Computed values

Ca₂Pt₄CuSi₃ in P4̄m2, neutral Cu antisite on the Si site (4-fold site), relative to the pure elements, supercell of 30 atoms / r2SCAN+SOC (remark: doubtful: it includes the strain energy of another functional's geometry) / defect formation energy: 1.05 eV